Simulation summary

With DFT (r2SCAN), we obtain for the (11-20) surface of SrBiO3 [R-3] (9.1 Å film) an electron affinity (EA) of 4.24 eV.

Calculations on the S_Te defect in BeTe (beryllium telluride) [P4₂/mnm, #136] (1 in 16) with DFT (r2SCAN) yield a substitutional energy of -1.04 eV.

Calculations on the Pb_Si defect in LaV₂Si₂C [P4/mmm, #123] (1 in 8) with DFT-PBEsol yield a mean density of states in a window of roughly ±0.4 eV centred on E_F of 0.664 states/eV per atom.

With DFT (r2SCAN), we obtain for Ga₂Sc₃AlN₄P₂ [Cm, #8] an electron effective mass m* of 0.47 mₑ.

Calculations on a (110) slab of RhAsP [P2₁/c, #14] (8.0 Å film) with DFT-PBEsol yield a computed bandgap energy of 0.00 eV.

With DFT-PBEsol, we obtain for a (010) slab of BaNiF₄ (barium nickel fluoride) [Cmc2₁, #36] (14.4 Å film) a γ_surf of 0.30 J/m².

Calculations on a (010) slab of LiSeAsS [Cm, #8] (5.3 Å film) with optB88-vdW (remark: doubtful: it includes the strain energy of another functional's geometry) yield a γ_surf of 0.33 J/m².

Calculations on ZrNb₅Ir₂ [P4̄m2, #115] with DFT (LDA) (remark: doubtful: it includes the strain energy of another functional's geometry) yield a formation energy of -0.41 eV/atom.